First-principles data

Crystal	Symmetry	Method	Remark	Result
BePt(CN)2	P42/mmc	r²SCAN	-	net magnetic moment 0.0 μB per atom
Rb$_2$CuBr$_2$Cl$_2$	Cmce	a test of r2SCAN+rVV10's magnetic order (no splitting calculated)	-	mean altermagnetic splitting in HSE06 0.000 eV
potassium actinium telluride (KAcTe$_2$)	P6$_3$/mmc	GGA-PBEsol	-	calculated least direct gap 2.05 eV
strontium cadmium arsenide (SrCd$_2$As$_2$)	P$\bar{3}$m1	r²SCAN	-	density 5.93 g/cm³; energy above competing phases -92 meV/atom; cohesive energy 2.72 eV/atom
silver vanadium oxide (Ag$_2$VO$_4$)	Cmcm	r²SCAN	the magnetic order is undecided	largest atomic moment 0.32 μB; magnetisation 0.00 T; size of the spin polarisation at Fermi level 0.0 %; lead of parallel spins over the best other order -3 meV per magnetic atom
ordered K$_{0.2}$Li$_{0.8}$Br	Cc	r²SCAN	-	formation energy -1.7 eV per atom
cadmium gallium aluminum telluride (CdGaAlTe$_4$)	I$\bar{4}$	r2SCAN with spin-orbit coupling	-	split-off energy of the valence edge in r2SCAN 0.820 eV; spin splitting at the valence edge in r2SCAN 0.000 meV; Rashba coefficient of the valence edge in r2SCAN 0.08 eV Å; spin splitting at the conduction edge in r2SCAN 0.000 meV; Rashba coefficient of the conduction edge in r2SCAN 0.04 eV Å
cesium gadolinium sulfide (CsGdS$_2$)	R$\bar{3}$m	r²SCAN	-	formation energy -2.1 eV per atom
tantalum vanadium carbide (TaV$_2$C$_2$)	P6$_3$/mmc	r²SCAN	-	volume 11 Å³ per atom
cesium lithium silver hydride (Cs$_2$LiAgH$_4$)	F$\bar{4}$3m	HSE	-	volume 19 Å³ per atom
Pr$_5$CuBi$_3$ intermetallic	P6$_3$/mcm	r²SCAN	-	bulk modulus 58 GPa
ThMn6Sn6	Immm	r2SCAN+rVV10	-	calculated band gap 0.0 eV